First-principles data

HSE06 predicts that Bi on the S site in 1T-hafnium(IV) sulfide in P3̄m1 has a d_min(Bi–S), q = +5 of 2.57 Å, an off-center displacement of Bi (charge state +5) of 2.41 Å, a d_min(Bi–S), q = +4 of 2.66 Å, an off-center displacement of Bi (charge state +4) of 2.13 Å, a d_min(Bi–S), q = +3 of 2.71 Å and an off-center displacement of Bi (charge state +3) of 1.84 Å.
PBEsol on r2SCAN+rVV10 geometries predicts that a BaTiO₃-based perovskite alloy with 4 Y on the Ba sublattice and 4 Al on the Ti sublattice per 8 formula units (space group P1, single quasi-random configuration, relaxed stress-free cell, referred to pseudocubic axes a ≤ b ≤ c) (remark: not checked against measurements) has an avg. O Born effective charge (BEC, aa component) of -2.73 e, an avg. O Born effective charge (BEC, bb component) of -2.74 e and a ⟨Z*_cc⟩ of O of -2.61 e.
r2SCAN on HSE06 geometries gives Ge on P's site in zinc-blende GaP in F-43m (charge 0, spin 1/2, about C1 symmetry, nucleus: P with 4 Ga at 2.36 to 2.39 Å, 3.81 Å from the atom with the most spin) (remark: sensitive to the k-mesh; the isotropic part lacks core polarization) a ³¹P Fermi contact hyperfine constant of 37.1 MHz and a b(³¹P) (A∥ = a + 2b) of 19.3 MHz.
LAK ΔSCF on r2SCAN geometries predicts that an O atom (of a hydroxyl; neighbours Zn at 2.01 Å (which has 4 O), Zn at 2.01 Å (4 O), Ga at 2.03 Å (5 O); H at 0.997 Å; 1.0 Å from the defect) at interstitial H (charge +1; as a hydroxyl; nearest metals Zn at 2.3 Å, Zn at 2.4 Å, Ga at 2.5 Å, Zn at 2.6 Å and Ga at 2.7 Å) in amorphous In-Ga-Zn oxide (In:Ga:Zn = 1:3:6) (remark: a learned potential made the glass; without the cell's charged background, about 0.2 eV higher per unit of positive charge) has an O 1s core-level binding energy shift relative to the O average in the defect-free film of 1.11 eV.
LAK on r2SCAN geometries gives 3C-SiC (F-43m) containing 3.0×10²¹ cm⁻³ of substitutional Mg_Si (6.25% of the Si sublattice) (regularly spaced neutral dopants, constrained to the pristine r2SCAN cell, no SO coupling) (remark: not checked against measurements; its carriers are neither clearly free nor bound) a ΔE_C on doping (host-core aligned) of 0.186 eV, a fraction of spectral weight preserved at the conduction band edge of 97 %, a Mg character of the CBM of 1.7 % and a conduction band edge spin splitting (minority minus majority) of -0.007 eV.
ωB97M-V/SMD//B3LYP-D4 gives the 2nd TS for Sc-N cleavage with HF₂⁻(aq) as the etching species and the Sc(OH)F(H₂O)-NHSc(OH)₂(H₂O) cluster standing in for ScN (3 further explicit waters, etchant at 1 mol/L, a path on which the metal first binds the new group; at this point: Sc-F forms) a Wiberg index of the scissile Sc–N bond to the leaving group of 0.40, a net atomic charge of the scandium centre from intrinsic atomic orbitals of 1.42 e, an IAO charge q(N) of the leaving atom of -1.02 e and a Wiberg index of the developing Sc···F bond of 0.13.
r2SCAN on r2SCAN+rVV10 geometries predicts that an N atom (in C4H13N2OSn; bonded to 2 C and Sn) of the adsorbed product of the step O-Sn(NMe2)3* + H2O → O-Sn(NMe2)2(OH)* + HNMe2 (earlier: Sn(NMe2)4 binds at O-H and loses NMe2 as HNMe2) on hydroxylated (0001) slab of wurtzite ZnO (bridging OH: 5.6 nm⁻²) (surface coverage 0.92 nm⁻²) (remark: the slab has an unscreened polarization field; the product may have lower forms) has a ground-state QTAIM charge of N of -1.26 e, a q_Bader(N) with the core hole (hole charge included) of -1.18 e and a number of electrons gained by the adsorbate on core-hole formation from Bader analysis, which overestimates the charge transfer of 0.26.
r2SCAN on HSE06 geometries gives F on the O site adjacent to F on the O site in ordered Hf₀.₅Zr₀.₅O₂ in Pc (polar orthorhombic phase, Hf and Zr in alternate (001) planes, charge -1, spin 1/2, on the O site with 1 Hf and 2 Zr at a mean 2.11 Å and the O site with 1 Hf and 2 Zr at a mean 2.11 Å, about C1 symmetry, nucleus: O with 2 Hf at 2.04 to 2.07 Å and 2 Zr at 2.18 to 2.83 Å, 2.18 Å from the atom with the most spin) (remark: this charge is never the stable one) a ¹⁷O C_Q of 1.57 MHz and a site spin magnetisation (Voronoi-cell integration) of 0.071 electrons.
rev-vdW-DF2 predicts that the reaction HfHCpN* → HfH(Cp)* + N* on Hf/N-terminated HfN(100) has a hafnium-nitrogen distance in the activated complex (bond being broken) of 3.02 Å, an imaginary frequency of the transition state (magnitude, rigid slab) of 25 cm⁻¹, a net adsorbate charge at the transition state from Bader analysis of -1.12 e and a ΔZPE‡ (forward) of -0.01 eV.
optB88-vdW on rev-vdW-DF2 geometries gives an ordered monolayer of the phosphonic acid C7H9O3P (R-PO(OH)2 → RPO3H* + ½ H2, R = benzyl) on bare TiN(100) (3.74 molecules per nm², 1 per cell) (remark: not checked against measurements) a SAM formation energy per molecule vs the unfunctionalized surface and gas-phase precursor (negative if exothermic) of -3.82 eV.
HSE06 predicts that B on the O site in rhombohedral lanthanum aluminium oxide has a d_min(B–Al), q = -1 of 2.03 Å, an off-center displacement of B (charge state -1) of 0.02 Å, a d_min(B–Al), q = -2 of 2.01 Å, an off-center displacement of B (charge state -2) of 0.03 Å, a d_min(B–Al), q = -3 of 1.98 Å and an off-center displacement of B (charge state -3) of 0.01 Å.
r2SCAN gives the (100) surface of scandium(III) nitride in Fm3̄m (15.7 Å thick slab, relaxed (1×1) surface cell, cleaved between planes 2.25 Å apart, both surfaces terminated by Sc and N, Sc atom 0.01 Å below the topmost atom) a z − z_bulk (z along the outward surface normal) of -0.06 Å, a lateral displacement relative to the bulk-terminated position of 0.00 Å, a partial charge from Bader analysis of 1.87 e and a shortest Sc-N interatomic distance of 2.178 Å.
r2SCAN gives Ca diffusion by exchange with a vacancy in tantalum diboride in P6/mmm (Ta-site substitutional–vacancy pair, vacancy also on the Ta site) a Q_Bader(Ca), lowest-energy state of 1.13 e, a Ca magnetic moment in the lowest-energy configuration of 0 μ_B, a relaxation volume in the lowest-energy state of -0.1 Å³, a d_min(Ca-B) in the lowest-energy configuration of 2.46 Å and a d_min(Ca-Ta) in the lowest-energy configuration of 3.10 Å.
r2SCAN+rVV10 predicts that monoclinic (P21/c) Hf0.5Zr0.5O2 with Mg on 6.25% of the cation sites and W on 6.25% of the cation sites (stress-free, one quasi-random Hf14Zr14Mg2W2O64 cell) (remark: not checked against measurements) has a tr(ε_∞)/3 of 4.81.
rev-vdW-DF2 gives the sublimation 1/4 Na4(C8H6F6NO)4(s) → NaC8F6H6NO(g) (C8H6F6NO has SMILES C=CCN=C(C=C([O-])C(F)(F)F)C(F)(F)F) (molecular solid, space group P21/c, 4 f.u. per primitive cell, ordered approximation to the disordered crystal) (remark: this method missed its lab check on differences between like compounds; this functional's sublimation energies depend on the pseudopotentials) a magnitude of the static lattice energy (vibrations neglected) of 160.6 kJ/mol and a Δ_subH at 298 K (approximated by static Δ_subE − 2RT) of 155.6 kJ/mol.
ωB97M-V/SMD//B3LYP-D4 predicts that the wet-etch step in which aqueous NH₂OH, reacting through its O, breaks the Si-O bond of Si(OSiH₃)₂F-OSiH₃ (cluster model for SiO₂) (plus 3 explicit H2O, etchant conc. 1 M, proceeding associatively) (remark: this method missed its lab check; in ωB97M-V/SMD it lies below a neighboring minimum, so is no barrier from that side) has a relative Gibbs energy of TS2 (hydrogen transfer, 25 °C, separated reactants as zero) of 70.7 kJ/mol and a G(TS3, Si-O breaking) − ΣG(isolated reactants) at 25 °C of 71.9 kJ/mol.